Computed values

With r2SCAN+U+rVV10, we obtain for CsScVBr6 (P312, no. 149) an ab-plane hole mass of 28 m_0.
Calculations on KSc(SeO4)2 (C2/m) with DFT-r2SCAN yield a hole effective mass along b of 2.2 m_0 and an effective hole mass 18° away from the [10−1] direction of 2.8 m_0.
With r2SCAN+rVV10, we obtain for K2TlScBr6 (R3) an ab-plane hole mass of 1.9 m_0 and a c-axis hole effective mass of 4.9 m_0.
With r2SCAN+rVV10, we obtain for RbLiBeTe2 (I-4m2) an ab-plane hole mass of 0.52 m_0 and a c-axis hole effective mass of 27 m_0.